Simulation summary

crystal	space group	theory	remark	energy of mixing from BiO2 and SbO2 in the C2/c structure [meV/atom]
Bi3SbO8	P-1	HSE06	doubtful: it includes the strain energy of another functional's geometry	-107.5